Computed values

Crystal	Theory	Remark	Result
single Bi adatom at a square-microfacet (A-type) step on the Cu(111) surface	transition-state theory on RPBE with r²SCAN+rVV10's prefactor	the same calculation in r2SCAN+rVV10 missed its lab check on barriers; the prefactor is assumed, and may be tenfold off; only a scale, as the barrier is under 3 kT	exchange-mediated step-descent rate per path, 400 °C 5.5e+10 s⁻¹
single Sb adatom at a square-microfacet (A-type) step on the Re(0001) surface	transition-state theory on RPBE with r²SCAN+rVV10's prefactor	the same calculation in r2SCAN+rVV10 missed its lab check on barriers; the prefactor is assumed, and may be tenfold off	exchange-mediated step-descent rate per path, 25 °C 0.97 s⁻¹; exchange-mediated step-descent rate per path, 100 °C 270 s⁻¹; exchange-mediated step-descent rate per path, 250 °C 160000 s⁻¹; exchange-mediated step-descent rate per path, 400 °C 5.5e+06 s⁻¹
single Sb adatom at a square-microfacet (A-type) step on the Rh(111) surface	transition-state theory on r²SCAN+rVV10 with PBEsol's prefactor	this method missed its lab check on barriers; the slab's magnetism may be an artefact; the prefactor is assumed, and may be tenfold off	exchange-mediated step-descent rate per path, 25 °C 80 s⁻¹; exchange-mediated step-descent rate per path, 100 °C 9800 s⁻¹; exchange-mediated step-descent rate per path, 250 °C 2.4e+06 s⁻¹; exchange-mediated step-descent rate per path, 400 °C 4.9e+07 s⁻¹
Bi/Nb(110), single adatom at a close-packed step	transition-state theory on RPBE with PBEsol's prefactor	the same calculation in r2SCAN+rVV10 missed its lab check on barriers; the slab's magnetism may be an artefact; the prefactor is assumed, and may be tenfold off	exchange-mediated step-descent rate per path, 25 °C 0.017 s⁻¹; exchange-mediated step-descent rate per path, 100 °C 10 s⁻¹; exchange-mediated step-descent rate per path, 250 °C 15000 s⁻¹; exchange-mediated step-descent rate per path, 400 °C 860000 s⁻¹
one adsorbed iridium atom at a step with a triangular microfacet (B type) on the (0001) surface of hafnium	transition-state theory on PBEsol	the same calculation in r2SCAN+rVV10 missed its lab check on barriers; the adatom is metastable, as it's lower once it enters or rearranges the surface; the prefactor is assumed, and may be tenfold off	exchange-mediated step-descent rate per path, 25 °C 2600 s⁻¹; exchange-mediated step-descent rate per path, 100 °C 170000 s⁻¹; exchange-mediated step-descent rate per path, 250 °C 1.9e+07 s⁻¹; exchange-mediated step-descent rate per path, 400 °C 2.6e+08 s⁻¹
single Zn adatom at a square-microfacet (A-type) step on the Co(0001) surface	transition-state theory on RPBE	the same calculation in r2SCAN+rVV10 missed its lab check on barriers; the prefactor is assumed, and may be tenfold off	exchange-mediated step-descent rate per path, 25 °C 3.4 s⁻¹; exchange-mediated step-descent rate per path, 100 °C 710 s⁻¹; exchange-mediated step-descent rate per path, 250 °C 310000 s⁻¹; exchange-mediated step-descent rate per path, 400 °C 8.9e+06 s⁻¹
a single Pd adatom at an A step (with a square microfacet) of Ti(0001)	transition-state theory on PBEsol	the same calculation in r2SCAN+rVV10 missed its lab check on barriers; the program warned about an electronic state; the prefactor is assumed, and may be tenfold off	exchange-mediated step-descent rate per path, 25 °C 12000 s⁻¹; exchange-mediated step-descent rate per path, 100 °C 550000 s⁻¹; exchange-mediated step-descent rate per path, 250 °C 4.3e+07 s⁻¹; exchange-mediated step-descent rate per path, 400 °C 4.8e+08 s⁻¹
single Ta adatom at a square-microfacet (A-type) step on the Pt(111) surface	transition-state theory on PBEsol	the same calculation in r2SCAN+rVV10 missed its lab check on barriers; the adatom is metastable, as it's lower once it enters or rearranges the surface; the prefactor is assumed, and may be tenfold off; only a scale, as the barrier is under 3 kT	exchange-mediated step-descent rate per path, 25 °C 1e+12 s⁻¹; exchange-mediated step-descent rate per path, 100 °C 1.3e+12 s⁻¹; exchange-mediated step-descent rate per path, 250 °C 1.6e+12 s⁻¹; exchange-mediated step-descent rate per path, 400 °C 1.9e+12 s⁻¹
isolated Ru adatom at the A step of stepped Ru(0001), the step having a square microfacet and Si in every third edge site	transition-state theory on RPBE with PBEsol's prefactor	the same calculation in r2SCAN+rVV10 missed its lab check on barriers; functionals disagree on its spin; the added element's arrangement is assumed; the prefactor is assumed, and may be tenfold off	exchange-mediated step-descent rate per path, 25 °C 1e+06 s⁻¹; exchange-mediated step-descent rate per path, 100 °C 2.1e+07 s⁻¹; exchange-mediated step-descent rate per path, 250 °C 6.4e+08 s⁻¹; exchange-mediated step-descent rate per path, 400 °C 4.3e+09 s⁻¹
one adsorbed tantalum atom at a step with a triangular microfacet (B type) on the (0001) surface of osmium	transition-state theory on r²SCAN+rVV10	this method missed its lab check on barriers; the prefactor is assumed, and may be tenfold off	exchange-mediated step-descent rate per path, 25 °C 4.1e-07 s⁻¹; exchange-mediated step-descent rate per path, 100 °C 0.0024 s⁻¹; exchange-mediated step-descent rate per path, 250 °C 47 s⁻¹; exchange-mediated step-descent rate per path, 400 °C 11000 s⁻¹
one adsorbed hafnium atom at a step with a triangular microfacet (B type) on the (111) surface of silver	transition-state theory on RPBE with r²SCAN+rVV10's prefactor	the same calculation in r2SCAN+rVV10 missed its lab check on barriers; the adatom is metastable, as it's lower once it enters or rearranges the surface; the prefactor is assumed, and may be tenfold off; only a scale, as the barrier is under 3 kT	exchange-mediated step-descent rate per path, 25 °C 2.8e+11 s⁻¹; exchange-mediated step-descent rate per path, 100 °C 3.9e+11 s⁻¹; exchange-mediated step-descent rate per path, 250 °C 5.6e+11 s⁻¹; exchange-mediated step-descent rate per path, 400 °C 6.9e+11 s⁻¹
a single Pt adatom at an A step (with a square microfacet) of Pd(111)	transition-state theory on RPBE with PBEsol's prefactor	the same calculation in r2SCAN+rVV10 missed its lab check on barriers; the adatom is metastable, as it's lower once it enters or rearranges the surface; the slab's magnetism may be an artefact; the prefactor is assumed, and may be tenfold off	exchange-mediated step-descent rate per path, 25 °C 5e+08 s⁻¹; exchange-mediated step-descent rate per path, 100 °C 2.6e+09 s⁻¹; exchange-mediated step-descent rate per path, 250 °C 1.7e+10 s⁻¹; exchange-mediated step-descent rate per path, 400 °C 4.7e+10 s⁻¹
Al/Ni(100), single adatom at a close-packed step	transition-state theory on r²SCAN+rVV10 with RPBE's prefactor	this method missed its lab check on barriers; the prefactor is assumed, and may be tenfold off	exchange-mediated step-descent rate per path, 25 °C 0.25 s⁻¹; exchange-mediated step-descent rate per path, 100 °C 120 s⁻¹; exchange-mediated step-descent rate per path, 250 °C 150000 s⁻¹; exchange-mediated step-descent rate per path, 400 °C 7.7e+06 s⁻¹